Formula	System	Method	Remark	²⁹Si Fermi contact term [MHz]	Anisotropic HF interaction constant b for ²⁹Si (defined by A∥ = a + 2b) [MHz]
c-Si	substitutional vanadium atom, charge 0, spin 1/2, about D2d symmetry, nucleus: Si with 4 Si at 2.35 to 2.36 Å, 5.98 Å from the atom with the most spin, mean of 8 alike	r²SCAN on HSE06 geometries	the ground state is unsure; sensitive to the k-mesh; the isotropic part lacks core polarization	2.99	0.46
4H-SiC	phosphorus-vacancy pair (P_{Si}–V_{Si}), 4H polytype, charge 0, spin 3/2, on the hexagonal site of Si and the quasi-cubic site of Si, about Cs symmetry, nucleus: Si with 4 C at 1.84 to 1.91 Å, 1.84 Å from the atom with the most spin, mean of 2 alike	DD-PBE0 on HSE06 geometries	the isotropic part lacks core polarization	9.26	-0.25